Calculated properties

compound & symmetry & system & method & d_min(V–N), q = +2 [Å] & V off-site displacement, q = +2 [Å] & d_min(V–N), q = +1 [Å] & V off-site displacement, q = +1 [Å] & d_min(V–N), q = 0 [Å] & V off-site displacement, q = 0 [Å] \\
\hline
ordered Ga0.125Al0.875N & Cm, monoclinic & Al-site vanadium, an ordered alloy, on the 4b site with 4 N neighbours at a mean 1.89 Å & DD-RSH-CAM & 1.79 & 0.01 & 1.87 & 0.04 & 1.96 & 0.04 \\